First-principles data

| Formula | Space group | System | Theory | Remark | Result |
|---|---|---|---|---|---|
| NiCl₂(101̄4) | - | reaction Ni* + CH3CN(g) → Ni(CH3CN)* at a top Ni atom (originally bonded to 5 Cl), 1.44 nm² supercell | HSE06-D3(BJ)//r2SCAN+rVV10 | not checked against measurements | energy of reaction for ligand uptake -0.80 eV |
| amorphous phase of In-Ga-Zn-O with 1:3:6 cation stoichiometry | - | O atom (bonded to 1 In, 1 Ga and 2 Zn at 1.85 to 2.23 Å), defect-free, melt-quenched sample 2 | HSE06 on r2SCAN geometries | such values missed their lab check; a learned potential made the glass | oxygen-17 quadrupolar coupling C_Q 4.24 MHz |
| CHCHCHC(CH)CHC(a) → CCHCHC(CH)CHC(a) + H(a) on the Rh(111) facet | - | - | harmonic transition-state theory on rev-vdW-DF2 | this method missed its lab check on barriers | 200 °C forward rate constant, log10(k/s⁻¹) 9.7; 300 °C forward rate constant, log10(k/s⁻¹) 10.4; 400 °C forward rate constant, log10(k/s⁻¹) 10.8; log10 of the backward rate constant in site⁻¹ s⁻¹ at 300 °C and unit coverages 8.2 |
| SiF₃I/CoSi₂(111) (Si-terminated) | - | - | optB88-vdW//rev-vdW-DF2 | the same calculation in rev-vdW-DF2 missed its lab check | E_ads (negative if bound) -0.42 eV; energy of formation from HF(g), SiH₄(g), HI(g) and H₂(g) -5.02 eV |
| cubic copper | #225 | tensile axis ∥ [221], all other σij = 0 | r2SCAN meta-GGA | - | length of the most stretched Cu–Cu bond at 0% tensile strain 2.527 Å; length of the most stretched Cu–Cu bond at 1% tensile strain 2.552 Å; length of the most stretched Cu–Cu bond at 2.5% tensile strain 2.591 Å; length of the most stretched Cu–Cu bond at 5% tensile strain 2.664 Å; length of the most stretched Cu–Cu bond at 6.2% tensile strain 2.704 Å; length of the most stretched Cu–Cu bond at 7.5% tensile strain 2.746 Å |
| monoclinic hafnia | - | C interstitial, N↑ − N↓ equivalent to 0 μB at q = +2 and 1 μB at q = +1 | HISS | the host also self-traps holes; such values missed their lab check | vertical emission energy for recombination of a valence band hole with the defect in charge state +1 2.35 eV; E_abs for hole photoemission to the valence band from q = +2 (vertical) 5.61 eV |
| zinc-blende boron nitride | - | Cu replacing B, charge -2, atom: B with 4 N at 1.48 to 1.59 Å, 2.6 Å from the defect | r2SCAN ΔSCF | such values missed their lab check, which had only other elements | B 1s XPS chemical shift relative to the defect-free host -1.50 eV; initial-state contribution to the B 1s core-level shift relative to the perfect crystal -1.49 eV; final-state term of the B 1s CLS (referenced to the defect-free bulk) -0.01 eV |
| D1a Ni₄Mo | - | r2SCAN-relaxed structure | DFT (PBEsol) | - | vF (Fermi-surface average) 2.27 ×10⁵ m/s |
| reaction NbH2Cp2* → NbHCp2* + H* on Si-terminated NbSi2(10-12) | - | - | r2SCAN+rVV10//rev-vdW-DF2 | this method puts whole depositions too far uphill | energy of reaction with all species adsorbed separately -0.03 eV |
| gallium arsenide | - | N replacing As, neutral, defect concentration 1 × 10²⁰ cm⁻³ | HSE06 (partly with r2SCAN force constants) + T-matrix and Boltzmann transport | the same calculation in r2SCAN missed its lab check | suppression of the phonon thermal conductivity at 300 K 27 %; Δ(1/κ) at 300 K 7.8 m K/kW |
| CCHCHCHC adsorbate on the Al/Co-terminated CoAl(110) facet | - | - | r2SCAN+rVV10//rev-vdW-DF2 | the same calculation in rev-vdW-DF2 missed its lab check; the energy of spin polarization is rev-vdW-DF2's; the slab's lower magnetic state isn't used | reaction energy of formation from gaseous CH₄ and gaseous H₂ 5.30 eV |
| amorphous phase of In-Ga-Zn-O with 2:2:1 cation stoichiometry | - | In atom (neighbours O at 2.11, 2.15, 2.16, 2.18 and 2.18 Å; nearest metal Ga at 3.06 Å), defect-free, melt-quenched sample 2 | r2SCAN meta-GGA | not checked against measurements; a learned potential made the glass | initial-state In 1s core-level binding energy shift relative to the In average in the defect-free film 0.39 eV |
| amorphous phase of In-Ga-Zn-O with 3:1:2 cation stoichiometry | - | O atom (neighbours Ga at 1.84 Å (which has 4 O), Zn at 1.94 Å (4 O), In at 2.13 Å (6 O)), undefected host, quenched structure no. 2, broadening width 1 eV, energies corrected to reproduce the experimental peak in ZnO | r2SCAN with half a core hole | such values missed their lab check; a learned potential made the glass | leading-edge position of the O K-edge XAS at σ_abs = 0.25 Mb 532.18 eV; E_centroid (O K-edge XAS, 528–548 eV) 538.75 eV; 1st peak energy in O K-XANES (of 3 peaks) 534.7 eV; O K-edge absorption peak energy (2nd of 3 peaks) 537.0 eV; O K-edge absorption peak energy (3rd of 3 peaks) 540.7 eV |
| gaseous BH3(SMe2)⁺ | - | doublet, cation of: (dimethyl sulfide)trihydridoboron | ωB97X-D3(BJ) | - | largest hydrogen–boron–sulfur bond angle 119 ° |
| single silicon adatom on the silicon-terminated (112) face of ThSi₂-structured LaSi₂ | - | non-reconstructed surface, lowest-γ termination | r2SCAN + transition-state theory with r2SCAN vibrations | this method missed its lab check on pure metals' adatoms; this ideal face wouldn't be stable in equilibrium | base-10 logarithm of the defect diffusion coefficient (cm²/s) across [1̄10] at 300 °C -13.0 |
| cubic diamond (carbon) | - | Ag interstitial, in the most stable geometry along its diffusion pathway | DFT (PBEsol) | the same calculation in r2SCAN missed its lab check | lowest of the three principal elastic dipole components, charge +1, Fermi level pinned to the VBM (positive = lattice dilation) 44.1 eV; middle principal elastic dipole moment at charge +1, Fermi level at VBM (sign convention: positive expands the crystal) 56.5 eV; P_max(q = +1, EF = E_VBM), largest eigenvalue of the elastic dipole tensor (positive = expansion) 99.0 eV |
| amorphous In-Zn oxide (In:Zn = 1:1) | - | O atom (bonded to 1 In and 3 Zn at 1.91 to 2.34 Å), defect-free, quenched sample 1 | LAK on r2SCAN geometries | such values missed their lab check; a learned potential made the glass | oxygen-17 quadrupolar coupling C_Q 2.97 MHz |
| cubic copper(I) oxide | #224 | H interstitial, lowest formation energy configuration for each q | HSEsol | not checked against measurements | charge-state +1 relaxation volume, Fermi level pinned to the valence band edge 6.2 Å3; Ω_rel for q = +1 with EF at the conduction-band minimum 9.9 Å3; minimum dE_f/dε over defect orientations for biaxial tensile strain in the (001) plane, q = +1, EF at the VBM -37 meV/%; max. slope of formation energy vs. (001) biaxial tensile strain across orientational variants of the defect, q = +1, EF = VBM 0 meV/%; strain derivative of the defect formation energy for uniaxial stress along [110] (tensile strain positive), charge state +1, EF at the VBM, minimum over defect orientations -16 meV/%; maximum strain derivative of the defect formation energy over orientations, uniaxial tension along [110], charge state +1, Fermi level at the VBM 2 meV/% |
| formation of [Sr(C₆H₅O₇)(H₂O)₅]⁻ from [Sr(H₂O)₉]²⁺ and C₆H₅O₇³⁻ with release of 4 H₂O in aqueous solution | - | ligand, in any protonation state: citrate | r2SCAN-D4/SMD//B3LYP-D4 with 12 explicit outer waters | the same calculation in ωB97M-V/SMD missed its lab check; the method's mean absolute error on like measurements is 1.9 log units | log10 K_assoc at T = 25 °C 8.9 |
| the reaction Ta(N(CH3)2)(NH2)* → Ta(N(CH3)2)* + NH2* on N-terminated ε-TaN(10-11) | - | - | harmonic transition-state theory on optB88-vdW//rev-vdW-DF2 | the same calculation in rev-vdW-DF2 missed its lab check on barriers | 200 °C forward rate constant, log10(k/s⁻¹) 4.6; 300 °C forward rate constant, log10(k/s⁻¹) 6.1; 400 °C forward rate constant, log10(k/s⁻¹) 7.1; log10 of the backward rate constant in site⁻¹ s⁻¹ at 300 °C and unit coverages 4.9 |
| amorphous phase of In-Ga-Zn-O with 5:1:6 cation stoichiometry | - | O atom (bonded to 2 In and 2 Zn; 3.49 Å from the defect) at interstitial H (charge +1; as a hydroxyl; nearest metals Zn at 2.2 Å, Zn at 2.3 Å, Zn at 2.4 Å, In at 2.8 Å and In at 2.9 Å) | r2SCAN meta-GGA | not checked against measurements; a learned potential made the glass; without the cell's charged background, about 0.2 eV higher per unit of positive charge; with the core hole its sign may differ | initial-state O 1s core-level binding energy shift relative to the O average in the defect-free film 0.13 eV; O 1s binding energy shift without final-state effects, relative to the same atom in the absence of the defect 0.40 eV |
| OH-terminated amorphous Al₂O₃ (7.2 OH nm⁻²) | - | reaction OH* + PhSH → SPh* + H2O (PhSH = benzenethiol), surface cell area 1.11 nm² | optB88-vdW//r2SCAN+rVV10 | not checked against measurements; one patch of a glass that a learned potential made; the slab has a lower form | energy change of reaction from isolated reactants to adsorbed products -0.50 eV; E(separated products) − E(separated reactants) -0.06 eV; E(separated products) − E(separated reactants), with the surface annealed -0.16 eV; product desorption energy 0.44 eV |
| Ta–Pt pair (neutral atoms, isolated) | - | collision: head-on, energy: CM frame, electronic state: lowest found | scalar-relativistic LDA | not checked against measurements; lacks spin-orbit coupling, which matters here | distance of closest approach r0 at E = 1 eV 1.709 Å; distance of closest approach r0 at E = 3 eV 1.672 Å; distance of closest approach r0 at E = 10 eV 1.576 Å; distance of closest approach r0 at E = 30 eV 1.426 Å; distance of closest approach r0 at E = 100 eV 1.207 Å |
| Ir(CO)₂⁻ + CO dissociation channel of gas-phase Ir(CO)₃⁻ | - | - | ωB97M-V//ωB97X-D3(BJ) | not checked against measurements; unsure, as CCSD(T) disagrees | ΔE of dissociation at 0 K 2.01 eV |
| initially clean Si(100)-p(2×2) with buckled dimers after adsorption of 10.2 Br atoms per nm² | - | reaction Br(g) → Br(surface), 1.18 nm² supercell | RPBE//r2SCAN+rVV10 | r2SCAN+rVV10 missed its lab check on metals; a rebuilt layer, which a real surface needn't reach | mean differential reaction energy over the range from zero to this coverage -2.48 eV |
| Ca–Ga pair (neutral atoms, isolated) | - | best candidate found for the electronic ground state | scalar-relativistic r2SCAN | - | HOMO eigenvalue at an interatomic distance of 1.1 Å -2.90 eV; HOMO eigenvalue at an interatomic distance of 1.2 Å -2.85 eV; HOMO eigenvalue at an interatomic distance of 1.3 Å -2.79 eV; HOMO eigenvalue at an interatomic distance of 1.4 Å -2.71 eV; HOMO eigenvalue at an interatomic distance of 1.5 Å -2.62 eV; HOMO eigenvalue at an interatomic distance of 1.6 Å -2.52 eV |
| amorphous In-Ga-Zn oxide (In:Ga:Zn = 1:3:2) | - | O atom (neighbours Ga at 1.86 Å (which has 4 O), Zn at 2.09 Å (4 O), In at 2.13 Å (5 O), In at 2.39 Å (6 O)), defect-free, quenched sample 2 | r2SCAN ΔSCF | not checked against measurements; a learned potential made the glass | O 1s XPS binding energy shift vs. the mean over O atoms in the defect-free film -0.24 eV |
| amorphous InGaZnO4 | - | O atom (bonded to 1 In, 1 Ga and 1 Zn at 1.82 to 2.25 Å), defect-free, quenched sample 5 | r2SCAN meta-GGA | such values missed their lab check; a learned potential made the glass | oxygen-17 quadrupolar coupling C_Q 4.14 MHz; asymmetry parameter η of the electric field gradient tensor 0.78 |
| organosilicate glass (SiCOH) with one methyl group to three Si (modelled as Si30C10O55H30) | - | reaction Si-O + H2 → Si-H + H-O of one molecule with one Si-O bond, at one 1.61 Å bond picked as typical, with the attacked Si bonded to 4 O, and the leaving O to 2 Si at an angle of 142° to the bond | transition-state theory on r2SCAN+rVV10 | not checked against measurements; the glass is a bond-switching model; no tunnelling or back reaction | decadic logarithm of the kinetic prefactor in s⁻¹ with the zero-point vibrational term at 900 °C 8.9 |
| adsorbed NO on Ir(111) | - | - | rev-vdW-DF2 | this method missed its lab check | E_ads (negative if bound) -2.24 eV; reaction energy to form it from the gases NH₃, H₂O and H₂ 1.98 eV |
| zinc-blende SiGe | - | Arᵢ diffusion, an ordered alloy, path: the lowest for long-range travel, charge 0 | r2SCAN meta-GGA | not checked against measurements | migration barrier 1.37 eV; activation volume for migration (positive when the barrier increases with pressure) 1.7 Å3; strain derivative of the migration barrier for biaxial strain in the (001) plane (tensile positive) -12 meV/%; lower limit over orientations of the slope of hopping barrier versus tensile strain, uniaxial loading along [110] -80 meV/%; highest change in migration barrier per unit tensile strain over all orientations, uniaxial stress along [110] 69 meV/% |
| gas-phase dissociative electron attachment e⁻ + InCpMe → InMe⁻ + Cp | - | - | PBE0-D3(BJ)//ωB97X-D3(BJ) | not checked against measurements | thermodynamic threshold (T = 0 K) 0.99 eV |